DFT results

With DFT (r2SCAN), we obtain for the (100) surface of SrPtGe3 (space group I4mm, No. 107) (4.5 Å thick) a specific surface energy of 0.8 J m⁻².